Simulation summary

BeCd3N2O (#123)
functional: SevenNet-0 (machine-learned potential)
G_Hill: 32.96 GPa
E_VRH: 90.45 GPa
C11: 190.9 GPa
C12: 102.1 GPa
C13: 85.54 GPa
C33: 148.2 GPa

ordered BaTe0.25Se0.75 (#166)
functional: SevenNet-l3i5 (machine-learned potential)
G_Hill: 14.10 GPa
E_VRH: 36.85 GPa
C11: 51.71 GPa
C12: 21.56 GPa
C13: 24.34 GPa
C33: 42.84 GPa

rubidium silver hafnium fluoride (RbAgHfF6) (#149)
functional: PET-MAD-S 1.6 (machine-learned potential)
G_Hill: 7.50 GPa
E_VRH: 20.43 GPa
C11: 42.03 GPa
C12: 31.92 GPa
C13: 16.81 GPa
C33: 24.70 GPa

MgCu2VTe4 (I-42m)
functional: PET-OMat-S (machine-learned potential)
G_Hill: 11.61 GPa
E_VRH: 32.16 GPa
C11: 57.98 GPa
C12: 41.27 GPa
C13: 41.38 GPa
C33: 55.91 GPa

Mg-Zr-Co compound MgZrCo (#63)
functional: PET-OMat-S (machine-learned potential)
G_Hill: 20.87 GPa
E_VRH: 56.94 GPa
ν_VRH: 0.364
longitudinal wave velocity of the polycrystalline aggregate: 4.337 km/s
transverse acoustic velocity vT in polycrystalline form: 2.003 km/s
θD^el: 253.7 K

MgAg2SiS4 (I-4)
functional: PET-MAD-S 1.6 (machine-learned potential)
G_Hill: 15.00 GPa
E_VRH: 41.44 GPa
C11: 72.69 GPa
C12: 53.26 GPa
C13: 51.42 GPa
C33: 68.52 GPa

ordered GaTe0.5S0.5 (#186)
functional: PBEsol+D3(BJ)
G_Hill: 22.36 GPa
E_VRH: 56.50 GPa
C11: 91.26 GPa
C12: 25.75 GPa
C13: 17.97 GPa

lutetium indium gold oxide (LuIn2AuO6) (#2)
functional: DFT-PBEsol
G_Hill: 51.18 GPa
E_VRH: 136.4 GPa
ν_VRH: 0.333
longitudinal wave velocity of the polycrystalline aggregate: 4.720 km/s
transverse acoustic velocity vT in polycrystalline form: 2.362 km/s